- Cs2Rb2KCuSb2 (R-3m, rhombohedral): vdW-DF-cx direction-averaged hole mass m_h (harmonic mean) 1.539 m₀
- gamma-tellurium dioxide, +2.25% shear deformation between [010] and [100]: GLLB-SC direction-averaged hole mass m_h (harmonic mean) 3.832 m₀